{"compound": "LaVNiP₂", "space_group": "I-4m2, No. 119", "system": "neutral vacant La site, 25-atom supercell", "method": "DFT-r2SCAN", "density of states within about 0.4 eV of the Fermi level [states/eV per atom]": 0.463, "spin polarisation near the Fermi level [%]": 37.38, "net spin moment of the cell [μB]": 7.026, "largest spin moment on one atom [μB]": 1.392}
{"compound": "ZrRhAs", "space_group": "P31m", "method": "DFT-PBEsol", "remark": "doubtful: the average over energy may be far from the value at the Fermi level itself, and can even change the other way", "density of states within about 0.4 eV of the Fermi level [states/eV per atom]": 0.540}
{"compound": "YPdAs", "space_group": "P4/nmm, No. 129", "system": "P on the As site, substituted fraction x = 1/8", "method": "DFT-r2SCAN", "density of states within about 0.4 eV of the Fermi level [states/eV per atom]": 0.103}
{"compound": "HfMn₃Pt₁₂", "space_group": "P4/mmm, No. 123", "system": "neutral vacant Pt site (site 4 of 5), 32-atom supercell", "method": "r2SCAN+rVV10", "density of states within about 0.4 eV of the Fermi level [states/eV per atom]": 0.628, "spin polarisation near the Fermi level [%]": 15.79, "net spin moment of the cell [μB]": 27.51, "largest spin moment on one atom [μB]": 4.208}
{"compound": "Hf3Rh2In3", "space_group": "P31m", "method": "DFT-HSE06", "density of states within about 0.4 eV of the Fermi level [states/eV per atom]": 0.338}
{"compound": "Hf₂Zr₂Al₃", "space_group": "Cmmm, No. 65", "system": "neutral C interstitial, 28-atom supercell", "method": "DFT (LDA)", "density of states within about 0.4 eV of the Fermi level [states/eV per atom]": 0.618}
{"compound": "ε-Fe₅Al₈", "method": "MS-B86bl", "density of states within about 0.4 eV of the Fermi level [states/eV per atom]": 0.373, "spin polarisation near the Fermi level [%]": -39.25, "largest spin moment on one atom [μB]": 1.996}
{"compound": "SrIrZnSn", "space_group": "R3m, No. 160", "system": "In on the Sn site, substituted fraction x = 1/8", "method": "r2SCAN+rVV10", "density of states within about 0.4 eV of the Fermi level [states/eV per atom]": 0.432}
{"compound": "Au₄CuInSn₆", "space_group": "R3, No. 146", "system": "neutral vacant Sn site (site 1 of 2), 24-atom supercell", "method": "DFT-r2SCAN", "density of states within about 0.4 eV of the Fermi level [states/eV per atom]": 0.375}
{"compound": "Hf₃TaS₇Se", "space_group": "P3m1, No. 156", "method": "rVV10", "density of states within about 0.4 eV of the Fermi level [states/eV per atom]": 0.255}
{"compound": "HfPtCuIn", "space_group": "F-43m", "system": "neutral O interstitial, 32-atom cell", "method": "DFT-PBEsol", "density of states within about 0.4 eV of the Fermi level [states/eV per atom]": 0.326}
{"compound": "IrGe2", "space_group": "Fm-3m", "system": "Sb substituting for Ge, 1 in 16", "method": "DFT-PBEsol", "density of states within about 0.4 eV of the Fermi level [states/eV per atom]": 0.412}
{"compound": "Ca₂CuZn₄Si₃", "space_group": "C222, No. 21", "system": "Sn on the Si site (4-fold site), substituted fraction x = 1/9", "method": "vdW-DF-cx", "density of states within about 0.4 eV of the Fermi level [states/eV per atom]": 0.266}
{"compound": "PdCoNiAuIn₆", "space_group": "Pm, No. 6", "method": "DFT-PBEsol", "density of states within about 0.4 eV of the Fermi level [states/eV per atom]": 0.380, "energy of mixing from PdNi2AuIn6 and PdCo2AuIn6 in the Pm structure [meV/atom]": -2.851}
{"compound": "Fe₂Ir₄GaAl", "space_group": "P4/mmm, No. 123", "method": "DFT-r2SCAN", "density of states within about 0.4 eV of the Fermi level [states/eV per atom]": 0.606, "spin polarisation near the Fermi level [%]": -57.69, "largest spin moment on one atom [μB]": 3.432}
{"compound": "ZrTi₃Pt₄Si₄", "space_group": "Pm, No. 6", "system": "neutral vacant Ti site (site 2 of 3), 24-atom supercell", "method": "DFT-PBEsol", "density of states within about 0.4 eV of the Fermi level [states/eV per atom]": 0.552}
{"compound": "Hf₅TiN₅", "space_group": "C2/m, No. 12", "system": "neutral vacant N site (site 3 of 3), 33-atom supercell", "method": "BEEF-vdW", "density of states within about 0.4 eV of the Fermi level [states/eV per atom]": 0.436}
{"compound": "V₅Al", "space_group": "C2/m, No. 12", "system": "Nb on the vanadium site (site 1 of 3), substituted fraction x = 1/20", "method": "vdW-DF3-opt1", "density of states within about 0.4 eV of the Fermi level [states/eV per atom]": 1.108}
{"compound": "hexagonal GaTe", "system": "Cl on the Ga site, substituted fraction x = 1/16", "method": "rev-vdW-DF2", "density of states within about 0.4 eV of the Fermi level [states/eV per atom]": 0.199}
{"compound": "Hf₂TiS₂Se₄", "space_group": "P-3m1, No. 164", "system": "neutral vacant Ti site, 36-atom supercell", "method": "r2SCAN+D3(BJ)", "density of states within about 0.4 eV of the Fermi level [states/eV per atom]": 0.286}
{"compound": "Cu₃Au₅In", "space_group": "Imm2, No. 44", "method": "DFT-PBEsol", "density of states within about 0.4 eV of the Fermi level [states/eV per atom]": 0.316, "highest zone-centre vibration of the computed cell [cm⁻¹]": 177.6, "energy of mixing from Cu8In and Au8In in the I4/mmm structure [meV/atom]": -21.34}
{"compound": "ScAu", "space_group": "Pm-3m", "method": "DFT-PBEsol", "density of states within about 0.4 eV of the Fermi level [states/eV per atom]": 0.830}
{"compound": "SrCuGa₆", "space_group": "P4/mmm, No. 123", "system": "neutral Ga interstitial, 32-atom supercell", "method": "DFT-HSE06", "density of states within about 0.4 eV of the Fermi level [states/eV per atom]": 0.228}
{"compound": "Y₂RhAl₈", "space_group": "P4/mmm, No. 123", "method": "SCAN+rVV10", "density of states within about 0.4 eV of the Fermi level [states/eV per atom]": 0.278}
{"compound": "Hf₂Zr₂Co₂In₅", "space_group": "P2/m, No. 10", "method": "HISS", "density of states within about 0.4 eV of the Fermi level [states/eV per atom]": 0.339}
{"compound": "AuAg", "space_group": "P-6m2, No. 187", "method": "DFT-PBEsol", "density of states within about 0.4 eV of the Fermi level [states/eV per atom]": 0.284}
{"compound": "Mg₂PtPd₃", "space_group": "Cmmm, No. 65", "system": "neutral Pt-on-Mg antisite, 36-atom supercell", "method": "DFT-PBEsol", "density of states within about 0.4 eV of the Fermi level [states/eV per atom]": 0.592}
{"compound": "RuNi₆Cu", "space_group": "P4/mmm, No. 123", "method": "DFT-PBEsol", "density of states within about 0.4 eV of the Fermi level [states/eV per atom]": 1.570, "spin polarisation near the Fermi level [%]": -6.47, "largest spin moment on one atom [μB]": 0.219}
{"compound": "Sc₃PtC", "space_group": "Imma, No. 74", "system": "neutral vacant Pt site, 30-atom supercell", "method": "DFT-r2SCAN", "density of states within about 0.4 eV of the Fermi level [states/eV per atom]": 0.778}
{"compound": "B2 TiRu", "system": "Mn on the Ti site, x_Mn = 12.5%", "method": "DFT-PBEsol", "density of states within about 0.4 eV of the Fermi level [states/eV per atom]": 0.470, "spin polarisation near the Fermi level [%]": 41.02, "net spin moment of the cell [μB]": 3.557, "largest spin moment on one atom [μB]": 3.238}
{"compound": "Sc₂VAlO₆", "space_group": "R3, No. 146", "system": "Si on the Al site, substituted fraction x = 1/4", "method": "DFT-PBEsol", "density of states within about 0.4 eV of the Fermi level [states/eV per atom]": 0.341, "spin polarisation near the Fermi level [%]": 99.98, "net spin moment of the cell [μB]": 9, "largest spin moment on one atom [μB]": 1.642}
{"compound": "Y3Zr2N4", "space_group": "P-3m1", "system": "neutral N vacancy (site 2 of 2), 36-atom cell", "method": "r2SCAN+SOC", "density of states within about 0.4 eV of the Fermi level [states/eV per atom]": 0.394}